First-principles data

When a (0001) slab of MoV4 (space group R-3m, No. 166) (13.0 Å film) is calculated with vdW-DF2, the calculated energy gap is 0.00 eV.
When the (110) surface of CrPd8 (space group I4/mmm) (11.6 Å film) is calculated with HSE03 (remark: not the ground state), the calculated energy gap is 0.00 eV.
We ran r²SCAN on gold on the platinum site in Cu3PtLa2 (space group Fmmm, No. 69) (1 in 6) and found that its density of electronic states g(E) within roughly 0.4 eV on either side of the Fermi level is 0.612 states/eV per atom.
We ran optB88-vdW on a slab model of the (110) surface of GaFeV (about 10 Å thick) and found that its density of electronic states g(E) within roughly 0.2 eV on either side of the Fermi level is 0.920 states/eV per atom.